* orthorhombic YGe$_{2}$NbO$_{6}$ (space group Amm2, no. 38): DFT (PBEsol) lowest zone-centre optic mode frequency (negative when imaginary) 71.53 cm⁻¹